| crystal | space group | method | calculated bandgap energy [eV] |
|---|---|---|---|
| MoHfC2 | P-3m1, #164 | PBE | 0.00 |